Calculated properties

Formula; System; Method; Remark; Mean static electronic polarizability [Å³]
gaseous Au(C2H4); name: (ethylene)gold; ωB97M-V without VV10//ωB97X-D3(BJ); not checked against measurements; 10.4
gaseous AsCl2Br; name: bromodichloroarsine; ωB97M-V without VV10//ωB97X-D3(BJ); not checked against measurements; 12.3
gaseous AlMe2Ph; name: dimethyl(phenyl)aluminium; ωB97M-V without VV10//ωB97X-D3(BJ); not checked against measurements; 18.1
gaseous SnMe3(iPr); name: isopropyltrimethyltin; ωB97M-V without VV10//ωB97X-D3(BJ); not checked against measurements; 17.4
gaseous TiCl3(OPh); name: trichloro(phenoxo)titanium; ωB97M-V without VV10//ωB97X-D3(BJ); not checked against measurements; 24.0
gaseous Ga(hfac); name: (hexafluoroacetylacetonato)gallium; ωB97M-V without VV10//ωB97X-D3(BJ); not checked against measurements; 15.8
gaseous PBr2; name: phosphorus dibromide; ωB97M-V without VV10//ωB97X-D3(BJ); not checked against measurements; 10.6
gaseous TeHI; name: hydridoiodotellurium; ωB97M-V without VV10//ωB97X-D3(BJ); not checked against measurements; 11.4
gaseous TaF5(CO); name: carbonylpentafluorotantalum; ωB97M-V without VV10//ωB97X-D3(BJ); not checked against measurements; 7.86
gaseous TiF2Cl; name: chlorodifluorotitanium; ωB97M-V without VV10//ωB97X-D3(BJ); not checked against measurements; 6.83
gaseous GeHCl; name: chlorogermylene; ωB97M-V without VV10//ωB97X-D3(BJ); not checked against measurements; 7.22
gaseous WClBr; name: bromochlorotungsten; ωB97M-V without VV10//ωB97X-D3(BJ); "not checked against measurements; a ground state's spin is unsure"; 12.1